Simulation summary

interstitial O near the interface of amorphous HfO2 on amorphous InGa3Zn2O8, 2.5 Å into the amorphous HfO2 from interface 1, bonded to 2 Hf + 1 O at charge +2, bonded to 3 Hf + 1 Zn at charge -2 by HSE06 (remark: one site in one model; a metastable level; the defect moves or rebonds away from this site; this method missed its lab check) -> vertical trap level E$_{T}$ − E$_{V}$(a-InGa$_{3}$Zn$_{2}$O$_{8}$) for charge +1 → 0 2.65 eV, Franck-Condon shift in the final state of the +1 → 0 charge transition 1.55 eV, mass-weighted distortion ΔQ (+1/0) 4.4 amu^½ Å